{"compound": "interstitial H near the interface between nitrided SiO2 and the (11-20) face of 4H-SiC", "system": "0.2 Å into the 4H-SiC from interface 1, bonded to 1 N at charge +1, bonded to 1 Si at charge -1", "method": "HSE06", "remark": "one site in one model; this method missed its lab check; includes rebonding", "ΔQ between the relaxed geometries of charge states +1 and -1 [amu^½ Å]": 3.8}
{"compound": "α-alumina", "space_group": "#167", "system": "C substitutional on Al, net spin moment: 1 μB for charge 0, 0 μB for charge -1", "method": "HISS", "remark": "it has rearranged away from the named sites", "mass-weighted atomic displacement between the relaxed 0 and -1 charge states [amu^½ Å]": 2.63, "maximum displacement of any atom between the q = 0 and q = -1 geometries [Å]": 0.36}
{"compound": "rutile GeO2", "space_group": "P42/mnm", "system": "Os on Ge's site, net spin 2 μB at charge 0 and 1 μB at charge -1", "method": "HISS", "mass-weighted atomic displacement between the relaxed 0 and -1 charge states [amu^½ Å]": 0.81, "maximum displacement of any atom between the q = 0 and q = -1 geometries [Å]": 0.05}
{"compound": "Ge (germanium)", "system": "substitutional N next to O at an interstitial site, net spin moment: 1 μB for charge 0, 0 μB for charge -1", "method": "DD-r2SCAN", "mass-weighted atomic displacement between the relaxed 0 and -1 charge states [amu^½ Å]": 3.70, "maximum displacement of any atom between the q = 0 and q = -1 geometries [Å]": 0.34}
{"compound": "zinc-blende SiGe", "system": "Cu substitutional on Si, chemically ordered alloy, total spin moment of 1 μ_B in the -2 charge state and 0 μ_B in the -3 charge state", "method": "r2SCAN", "remark": "one charge would lose its carrier to a band", "mass-weighted atomic displacement between the relaxed -2 and -3 charge states [amu^½ Å]": 1.77, "maximum displacement of any atom between the q = -2 and q = -3 geometries [Å]": 0.07}
{"compound": "O interstitial near the amorphous SiO2/amorphous InGaZnO4 interface", "system": "interface #1, 4.7 Å into a-InGaZnO4, bonds: In ×1, O ×1, Zn ×1 for charge +2 and Ga ×1, In ×1, Zn ×1 for charge -2", "method": "HSE06", "remark": "one site in one model; not converged with the cell's size; its depth differs with its charge; this method missed its lab check; includes rebonding", "ΔQ between the relaxed geometries of charge states +2 and +1 [amu^½ Å]": 17.7}
{"compound": "Si (silicon)", "system": "substitutional Zn next to Cu at an interstitial site, net spin moment: 1 μB for charge 0, 0 μB for charge -1", "method": "HSE06", "mass-weighted atomic displacement between the relaxed 0 and -1 charge states [amu^½ Å]": 1.54, "maximum displacement of any atom between the q = 0 and q = -1 geometries [Å]": 0.12}
{"compound": "V_O near the interfaces of a HfO2/SiO2 bilayer on Si(001)", "system": "0.4 Å inside a-SiO2, from interface 3, the second interface of SiO2 with HfO2, site with 2 Hf + 1 Si neighbours", "method": "HSE06", "remark": "one site in one model; one charge is only metastable; not converged with the cell's size; this method missed its lab check; includes rebonding", "ΔQ between the relaxed geometries of charge states +2 and 0 [amu^½ Å]": 11.8}
{"compound": "interstitial O in the near-interface region of the HfO2/GaN(0001) system", "system": "1.0 Å into the amorphous HfO2 from interface 1, the Ga face, (0001), of GaN against HfO2, bonded to 2 Ga + 1 N at charge +2, bonded to 1 Ga + 2 Hf at charge -2", "method": "HSE06", "remark": "one site in one model; includes a wider rearrangement of the stack; the defect moves or rebonds away from this site; not converged with the cell's size; this method missed its lab check; includes rebonding", "ΔQ between the relaxed geometries of charge states 0 and -2 [amu^½ Å]": 39.6}
{"compound": "ferroelectric orthorhombic hafnium oxide", "system": "N substitutional on O, O site, CN = 3 (Hf), d_avg = 2.10 Å, M = 0 μB (q = +1), 1 μB (q = 0)", "method": "DD-r2SCAN", "mass-weighted atomic displacement between the relaxed +1 and 0 charge states [amu^½ Å]": 6.13, "maximum displacement of any atom between the q = +1 and q = 0 geometries [Å]": 0.83}
{"compound": "H interstitial near where pseudomorphic In0.5Ga0.5As meets the (001) face of InP", "system": "3.1 Å from interface 1 on the In0.5Ga0.5As side, binds 1 As when charged +1 and 1 Ga when charged -1", "method": "HSE06", "remark": "one site in one model; a metastable level; this method missed its lab check; includes rebonding", "ΔQ between the relaxed geometries of charge states 0 and -1 [amu^½ Å]": 11.4}
{"compound": "rutile (titanium dioxide)", "system": "Re substitutional on Ti, overall spin moment 2 μB when the defect charge is +1, 3 μB when it is 0, metastable arrangement when it is +1", "method": "HISS", "remark": "depends on the cell's size", "mass-weighted atomic displacement between the relaxed +1 and 0 charge states [amu^½ Å]": 1.27, "maximum displacement of any atom between the q = +1 and q = 0 geometries [Å]": 0.09}